DFT results

α-quartz SiO2 [P3221], Au on Si's site, net spin 2 μB at charge +1 and 1 μB at charge 0
functional: r²SCAN
remark: such energies were too low in their lab check
vertical luminescence energy for conduction-band electron capture, initial defect charge +1: 5.53 eV
vertical photoionization energy for hole emission from charge state +1: 1.07 eV

N_O in amorphous In-Ga-Zn-O (In:Ga:Zn = 3:1:2), at an O site originally bonded to Ga at 1.95 Å, In at 2.08 Å, In at 2.19 Å, In at 2.27 Å
functional: DD-PBE0
remark: a learned potential made the glass; not checked against measurements, and a related check on crystals missed; a single hole may be bound too weakly; one site in one model
(+/0) donor level below the conduction band: 0.46 eV
(0/−) acceptor level below the conduction band: 1.34 eV
(+/0) donor level above the valence band: 2.56 eV
(0/−) acceptor level above the valence band: 1.68 eV

elementary step Rh(CH₂CHCH₂)₂* + * → Rh(CH₂CHCH₂)* + CH₂CHCH₂* on Rh(211)
functional: RPBE//rev-vdW-DF2
remark: this method puts whole depositions too far uphill
reaction energy for separately adsorbed reactants and products: -0.74 eV

amorphous 1:3:2 indium-gallium-zinc oxide, O atom (bonded to 3 Ga at 1.84 to 1.90 Å), defect-free, quenched sample 5
functional: r²SCAN
remark: such values missed their lab check; a learned potential made the glass
C_Q(¹⁷O): 5.54 MHz
quadrupolar asymmetry parameter η_Q: 0.30

initially bare amorphous HfO2, after adsorbing 10.0 HF per nm², 1.20 nm² cell
functional: r2SCAN+rVV10
remark: a rebuilt layer, which a real surface needn't reach; one patch of a glass that a learned potential made
mean net atomic charge (Bader) before modification, surface Hf that gains 1 added F neighbors: 2.66 e
q_Hf from Bader analysis, averaged over surface Hf with 1 bonded added F, after modification: 2.75 e
starting mean length of the surviving Hf–O back bonds at surface Hf to which 1 added F will be bonded: 2.138 Å
average length of the unbroken Hf–O back bonds after surface modification, for surface Hf atoms with 1 added F attached: 2.142 Å

a-Ga-Zn-O (cation ratio Ga:Zn = 1:2), O atom (bonded to 2 Ga and 1 Zn; 3.10 Å from the defect) at an O vacancy holding one H (charge -1; as H on metal; the missing O was bonded to 4 Zn; nearest metals Zn at 1.6 Å, Zn at 1.8 Å, Zn at 1.9 Å, Zn at 2.1 Å and Zn at 2.9 Å)
functional: r²SCAN
remark: such values missed their lab check; a learned potential made the glass; it may ionize in a larger cell; metals trap two of the electrons, and in HSE06 such forms are almost never as stable as charge +1
C_Q(¹⁷O): 4.29 MHz
quadrupolar asymmetry parameter η_Q: 0.18

adsorbed cyclo[CH₂CH₂CH₂CHCH] on the Al-terminated Al₃Ta(110) surface
functional: RPBE//rev-vdW-DF2
remark: the same calculation in rev-vdW-DF2 missed its lab check
adsorption energy ΔE_ads (exothermic negative): 0.24 eV
reaction energy of formation from gaseous CH₄ and gaseous H₂: 5.61 eV

free pair of neutral bromine and silver atoms, lowest electronic state found, classical scattering by the repulsive part of the potential, by centre-of-mass energy
functional: scalar-relativistic LDA
remark: not checked against measurements
transport cross-section σ_tr at E = 100 eV: 4.52 Å²
transport cross-section σ_tr at E = 300 eV: 2.96 Å²
transport cross-section σ_tr at E = 1000 eV: 1.67 Å²
transport cross-section σ_tr at E = 3000 eV: 0.873 Å²

the aqueous cleavage of the Si-O bond of Si(OH)2F-OSiH3 (a cluster model of SiO2) by NH3, 3 further explicit waters, etchant at 1 mol/L, associative path
functional: LC-ωPBE-D3(BJ)/SMD//B3LYP-D4
remark: this method missed its lab check
Gibbs free energy of the third intermediate (adduct) relative to the separated reactants at 25 °C: 78.0 kJ/mol
ΔG(isolated reactants → Si–O cleavage TS4) at 25 °C: 84.9 kJ/mol
relative Gibbs energy of the post-reaction complex (25 °C, separated reactants as zero): 27.4 kJ/mol

clean Mo(110) surface, reaction [C4H9O3P]H* + HfCl4 → [C4H9O3P]HfCl3* + HCl at a full inhibitor layer of butylphosphonic acid (bound by BuPO3H2 → PC4H10O3* + ½ H2; 5.9 per nm²), less one molecule per cell,, 1.54 nm² cell
functional: rev-vdW-DF2//r2SCAN+rVV10
remark: not checked against measurements; a higher saddle may lie on the way; a lower path may exist; the reference layer relaxed to a lower form
E_TS relative to the separated reactants: 2.16 eV
E_a from the adsorbed state: 2.50 eV

free pair of neutral lithium and iridium atoms, lowest electronic state found, relative to the separate atoms
functional: scalar-relativistic r2SCAN
remark: not checked against measurements; lacks spin-orbit coupling, which matters here
pair interaction energy at an interatomic distance of 1.3 Å: 5.924 eV
pair interaction energy at an interatomic distance of 1.4 Å: 3.300 eV
pair interaction energy at an interatomic distance of 1.5 Å: 1.569 eV
pair interaction energy at an interatomic distance of 1.6 Å: 0.339 eV
pair interaction energy at an interatomic distance of 1.8 Å: -1.348 eV
pair interaction energy at an interatomic distance of 2 Å: -2.217 eV

amorphous porous organosilicate (SiCOH) with a 2:3 molar ratio of methyl groups to silicon (Si₂₇C₁₈O₄₅H₅₄ structural model), one CH4 molecule, at one cell's bottleneck, centred 3.16 Å from the nearest atom of the undisturbed glass, closest contact H to H 2.90 Å
functional: r2SCAN+rVV10
remark: not checked against measurements; the glass is a bond-switching model
bottleneck energy of the easiest permeation path through the glass, relative to the permeant in vacuum: -0.14 eV
E_a for diffusion (highest transition state on the easiest route through the glass vs. the most stable site): 0.08 eV
change in the permeation barrier due to zero-point motion: 0.03 eV